Q: What does r2SCAN give for Mo1 Ta3(001) (Pmma) (d_slab = 9.2 Å)?
A: The mean distance to the nearest neighbour is 2.739 Å, the distance between the film's outermost nuclei is 6.807 Å and the shortest distance between two atoms is 2.684 Å.

Task: estimate the r2SCAN result for Mo1 Ni1 Ru2(100) (Imm2) (d_slab = 8.1 Å).
Answer: mean distance to the nearest neighbour 2.526 Å, distance between the film's outermost nuclei 6.637 Å and shortest distance between two atoms 2.430 Å